At the r²SCAN level, an α-In₂Se₃-type Ga₂S₃ monolayer (+1% in-plane biaxial strain, coherent polarization reversal, lattice parameters held fixed) (remark: not checked against measurements) shows a switching barrier of 54.07 meV per 5-atom cell.